1. Ag2Zn2AlGaTe6 (P1): DFT (r2SCAN) (remark: doubtful) directional harmonic mean hole mass ⟨1/mh*⟩⁻¹ 0.632 m_e
2. Mn2CdHgS3Se (Pm): DFT (r2SCAN) (remark: not the ground state) directional harmonic mean hole mass ⟨1/mh*⟩⁻¹ 0.286 m_e, maximum local spin moment 4.418 μB
3. Cd4ZnTe5 (I-4m2): AM05 directional harmonic mean hole mass ⟨1/mh*⟩⁻¹ 0.168 m_e
4. KAgH2F4 (I422): mBEEF (remark: doubtful) directional harmonic mean hole mass ⟨1/mh*⟩⁻¹ 4.218 m_e
5. AgAlSiS4 (I-4): DFT (PBEsol) directional harmonic mean hole mass ⟨1/mh*⟩⁻¹ 1.334 m_e, VRH shear modulus G 19.76 GPa, Young's modulus E in the Hill approximation 51.35 GPa, C11 62.39 GPa, C12 22.69 GPa
6. SnGe3Se8 (P-4): DFT (PBEsol) directional harmonic mean hole mass ⟨1/mh*⟩⁻¹ 0.385 m_e, VRH shear modulus G 9.93 GPa, Young's modulus E in the Hill approximation 24.86 GPa, C11 31.02 GPa, C12 0.12 GPa
7. InAl4Sb4As (R3m): DFT (r2SCAN) (remark: doubtful: the gap is so narrow that the bands may be inverted) directional harmonic mean hole mass ⟨1/mh*⟩⁻¹ 0.181 m_e
8. Ti2Pt2SnSi (P-4m2): DFT (r2SCAN) directional harmonic mean hole mass ⟨1/mh*⟩⁻¹ 0.708 m_e
9. Na2ScInI6 (R3): WC (remark: doubtful) directional harmonic mean hole mass ⟨1/mh*⟩⁻¹ 1.316 m_e
10. NaAgS (P6_3/mmc): DFT (r2SCAN) directional harmonic mean hole mass ⟨1/mh*⟩⁻¹ 0.173 m_e
11. KNaCu2Se2 (P-3m1): WC (remark: doubtful: the gap is so narrow that the bands may be inverted) directional harmonic mean hole mass ⟨1/mh*⟩⁻¹ 0.123 m_e
12. Rb2PdCd2Cl8 (C2/m): optB86b-vdW (remark: doubtful) directional harmonic mean hole mass ⟨1/mh*⟩⁻¹ 3.592 m_e
13. MgHgSn2P4 (I-4): vdW-DF-cx directional harmonic mean hole mass ⟨1/mh*⟩⁻¹ 0.167 m_e
14. Hg2Mg2S3Se (Pmm2): DFT (PBEsol) directional harmonic mean hole mass ⟨1/mh*⟩⁻¹ 0.312 m_e, VRH shear modulus G 15.89 GPa, Young's modulus E in the Hill approximation 43.52 GPa, Poisson's ratio (Voigt–Reuss–Hill average) 0.370, longitudinal sound velocity vl (polycrystalline) 3.828 km/s
15. CaSrNF (R3m): EV93 (remark: doubtful) directional harmonic mean hole mass ⟨1/mh*⟩⁻¹ 4.389 m_e
16. Sr2CN2O (R-3m): DFT (r2SCAN) directional harmonic mean hole mass ⟨1/mh*⟩⁻¹ 1.046 m_e
17. LuBiV2O8 (I-4): r2SCAN-L directional harmonic mean hole mass ⟨1/mh*⟩⁻¹ 1.538 m_e
18. MgHg2Cd2S5 (Imm2): DFT (r2SCAN) directional harmonic mean hole mass ⟨1/mh*⟩⁻¹ 0.362 m_e
19. HfZr2S4Se2 (Cm): rVV10 directional harmonic mean hole mass ⟨1/mh*⟩⁻¹ 0.624 m_e, VRH shear modulus G 23.53 GPa, Young's modulus E in the Hill approximation 58.34 GPa, highest Γ-point phonon frequency of the simulation cell 298.7 1/cm, energy of mixing ΔE_mix (reference states: Hf3S4Se2 and Zr3S4Se2, both in space group P31m) 0.301 meV atom⁻¹, Poisson's ratio (Voigt–Reuss–Hill average) 0.239
20. Cd4S2SeTe (Cm): optB88-vdW (remark: doubtful: the gap is so narrow that the bands may be inverted) directional harmonic mean hole mass ⟨1/mh*⟩⁻¹ 0.161 m_e
21. BaGa2O4 (P6322): hybrid DFT (HSE06) (remark: doubtful) directional harmonic mean hole mass ⟨1/mh*⟩⁻¹ 0.954 m_e
22. AgInSnO4 (I-4): r2SCAN+D3(BJ) (remark: doubtful: it relaxed to a cell whose proportions differ from the given one's by over 8%) directional harmonic mean hole mass ⟨1/mh*⟩⁻¹ 2.794 m_e
23. RbO (Immm), on the lattice of CsO: DFT (PBEsol) directional harmonic mean hole mass ⟨1/mh*⟩⁻¹ 3.823 m_e
24. lithium metastannate (Li2SnO3) (Cmmm): DFT (r2SCAN) (remark: doubtful) directional harmonic mean hole mass ⟨1/mh*⟩⁻¹ 1.336 m_e
25. Be2Zn4S2TeSe3 (C2): MGGAC directional harmonic mean hole mass ⟨1/mh*⟩⁻¹ 0.421 m_e
26. InGaAl2P2Sb2 (P2): DFT (r2SCAN) directional harmonic mean hole mass ⟨1/mh*⟩⁻¹ 0.218 m_e, highest Γ-point phonon frequency of the simulation cell 377.5 1/cm, energy of mixing ΔE_mix (reference states: InAlPSb and GaAlPSb, both in space group P2221) 7.074 meV atom⁻¹
27. CsRhSe2 (P-3m1): DFT (PBEsol) directional harmonic mean hole mass ⟨1/mh*⟩⁻¹ 1.165 m_e, VRH shear modulus G 30.73 GPa, Young's modulus E in the Hill approximation 78.49 GPa, C11 107.7 GPa, C12 39.20 GPa
28. Al3GaSe2S2 (Pm): r2SCAN+D3(BJ) directional harmonic mean hole mass ⟨1/mh*⟩⁻¹ 0.519 m_e, highest Γ-point phonon frequency of the simulation cell 478.0 1/cm, energy of mixing ΔE_mix (reference states: Ga2SeS and Al2SeS, both in space group P2/m) -11.40 meV atom⁻¹
29. ScAgSSe (R3m): LAK directional harmonic mean hole mass ⟨1/mh*⟩⁻¹ 0.482 m_e
30. Cd2SnGeN4 (I-4): DFT (LDA) (remark: doubtful) directional harmonic mean hole mass ⟨1/mh*⟩⁻¹ 0.224 m_e
31. AlIn3GeO8 (Cm): DFT (PBEsol) directional harmonic mean hole mass ⟨1/mh*⟩⁻¹ 1.749 m_e, VRH shear modulus G 49.48 GPa, Young's modulus E in the Hill approximation 129.7 GPa, Poisson's ratio (Voigt–Reuss–Hill average) 0.310, longitudinal sound velocity vl (polycrystalline) 5.487 km/s
32. K2Ca2BiAs (P4mm): DFT (r2SCAN) (remark: doubtful) directional harmonic mean hole mass ⟨1/mh*⟩⁻¹ 1.864 m_e